Ni$_{5}$Si (space group Cmmm), (010) face, t$_{film}$ = 5.1 Å
functional: PET-OMat-S (machine-learned potential)
surface energy: 2.4 J/m²

BaMg2Au (space group R3m), (11-20) surface, 7.2 Å film
functional: AM05
remark: doubtful: it includes the strain energy of another functional's geometry
surface energy: 0.8 J/m²

MnAuAg (space group I4mm), (110) surface, 4.7 Å film
functional: r2SCAN+rVV10
surface energy: 1.3 J/m²

MgHg$_{2}$Se$_{3}$ (space group Imm2), (100) face, t$_{film}$ = 6.5 Å
functional: GGA-PBEsol
surface energy: 0.3 J/m²

RhGaSb (space group F-43m), (110) surface, 4.3 Å film
functional: GGA-PBEsol
surface energy: 1.0 J/m²

Rh$_{2}$NiAl (space group Fm-3m), (110) face, t$_{film}$ = 4.2 Å
functional: DFT-LDA
remark: doubtful: it includes the strain energy of another functional's geometry
surface energy: 2.5 J/m²

TiNb$_{3}$CN$_{3}$ (space group R3m), (11-20) face, t$_{film}$ = 7.7 Å
functional: GGA-PBEsol
surface energy: 2.8 J/m²

Ga$_{2}$BP$_{3}$ (space group P3m1), (11-20) face, t$_{film}$ = 3.6 Å
functional: HSE06 hybrid DFT
surface energy: 0.5 J/m²

ScZr2Rh4Zn (space group R-3m), (11-20) surface, 11.2 Å film
functional: BEEF-vdW
remark: doubtful: it includes the strain energy of another functional's geometry
surface energy: 1.6 J/m²

ordered InAs$_{0.2}$Sb$_{0.8}$ (space group I-4), (100) face, t$_{film}$ = 20.3 Å
functional: WC
remark: doubtful: it includes the strain energy of another functional's geometry
surface energy: 0.6 J/m²

AuZn5 (space group P-62m), (10-10) surface, 12.4 Å film
functional: r2SCAN+SOC
remark: doubtful: it includes the strain energy of another functional's geometry
surface energy: 1.0 J/m²

Sc3TeSe (space group P21/m), (010) surface, 3.9 Å film
functional: GGA-PBEsol
surface energy: 0.9 J/m²

BaCo$_{2}$Ga$_{5}$ (space group Immm), (010) face, t$_{film}$ = 13.7 Å
functional: r2SCAN meta-GGA
surface energy: 1.1 J/m²

Pt$_{4}$Sn (space group Imma), (001) face, t$_{film}$ = 7.3 Å
functional: r2SCAN meta-GGA
surface energy: 1.7 J/m²

Mg$_{3}$SnSe$_{4}$ (space group I-42m), (100) face, t$_{film}$ = 9.2 Å
functional: PET-MAD-S 1.6 (machine-learned potential)
surface energy: 0.8 J/m²

PdAuAg (space group C2), (100) face, t$_{film}$ = 9.2 Å
functional: optB88-vdW
remark: doubtful: it includes the strain energy of another functional's geometry
surface energy: 1.2 J/m²

Mn$_{3}$Ge (space group P6$_{3}$/mmc), (10-11) face, t$_{film}$ = 6.0 Å
functional: HISS
remark: doubtful: it includes the strain energy of another functional's geometry
surface energy: 1.0 J/m²

Cd$_{2}$HgO$_{3}$ (space group R-3m), (10-10) face, t$_{film}$ = 4.9 Å
functional: r2SCAN meta-GGA
surface energy: 1.2 J/m²

ordered PbS$_{0.25}$Se$_{0.25}$Te$_{0.5}$ (space group C2/m), (010) face, t$_{film}$ = 6.6 Å
functional: GGA-PBEsol
surface energy: 0.5 J/m²

PtNi$_{4}$Cu$_{4}$ (space group I4/mmm), (100) face, t$_{film}$ = 3.8 Å
functional: PBEsol+SOC
surface energy: 2.3 J/m²

Ge$_{2}$Si$_{5}$C (space group Cm), (010) face, t$_{film}$ = 5.5 Å
functional: r2SCAN+D3(BJ)+SOC
remark: doubtful: it includes the strain energy of another functional's geometry
surface energy: 1.3 J/m²

Np$_{2}$NSb (space group R-3m), (11-20) face, t$_{film}$ = 8.3 Å
functional: MACE-MPA-0 (machine-learned potential)
surface energy: 1.0 J/m²

IrPdSi$_{2}$ (space group P2$_{1}$/m), (010) face, t$_{film}$ = 8.8 Å
functional: mBEEF
surface energy: 2.0 J/m²

Mg4Pt2GaSi (space group P-6m2), (11-20) surface, 8.6 Å film
functional: HSE06 hybrid DFT
remark: doubtful: it includes the strain energy of another functional's geometry
surface energy: 1.2 J/m²